DFT results

According to r²SCAN+rVV10, Zn4MnTe4Se in I-4 has a Zn phonon band center of 139 cm⁻¹, a Mn phonon band center of 164 cm⁻¹, a Te phonon band center of 114 cm⁻¹ and a Se phonon band center of 155 cm⁻¹.
According to DFT (r2SCAN), A15 Ti3Ir in Pm-3n has a Ti phonon band center of 188 cm⁻¹ and an Ir phonon band center of 112 cm⁻¹.
According to r²SCAN+rVV10, ordered InSb0.75As0.25 in P-43m has an average phonon frequency of 124 cm⁻¹, a Debye temperature θD from the average phonon frequency of 238 K, a largest phonon band gap of 11 cm⁻¹, a ZPE of 23.1 meV atom⁻¹ and a cv at 298 K of 0.214 kJ/(kg K).
According to r²SCAN+rVV10, Ta4BTe8 in Pbam has a Ta phonon band center of 138 cm⁻¹, a B phonon band center of 618 cm⁻¹ and a Te phonon band center of 120 cm⁻¹.